DFT results

Formula	Space group	Method	Formation energy [eV atom⁻¹]
Nb2PdO6	C2/m, monoclinic	GGA-PBEsol	-2.1